Calculated properties

1. Al4Ga3As7 (I-4m2): PET-MAD-S 1.6+D3(BJ) (machine-learned potential) lowest zone-center optical phonon frequency (negative if imaginary) 49.16 1/cm, Tr(κL)/3 at 300 K 32.85 W/(m·K), lattice thermal conductivity perpendicular to the c axis at 300 K 38.65 W/(m·K), orientation-averaged phonon thermal conductivity at 300 K for isotopically pure material 33.23 W/(m·K)
2. Mo4Nb3Ta (Pmmm), +1.6% strain along [010], no Poisson relaxation: PET-OMat-S (machine-learned potential) energy relative to the unstrained structure 3.656 meV per atom, stress along the uniaxial loading direction (positive for tension) 4.273 GPa
3. Bi2SO6 (Ccce): r²SCAN density 7.571 g/cm³, average distance from each atom to its closest neighbor 1.852 Å, cell length a 5.750 Å, unit-cell edge length b 14.44 Å, lattice parameter c 5.771 Å, average distance from the S site to its 4 nearest neighbors 1.483 Å
4. InAu2Pt (P4/mmm): GGA-PBEsol electronic DOS in a window of about ±0.2 eV centered on the Fermi energy 0.483 states/eV per atom, average electron speed at the Fermi level 6.378 10⁵ m/s, Drude plasma energy ħω_p averaged over directions 6.363 eV, intraband plasma energy for polarisation parallel to the basal plane 6.845 eV, c-axis Drude plasma frequency 5.267 eV, ρ0λ averaged over transport directions 9.777 10⁻¹⁶ Ω m²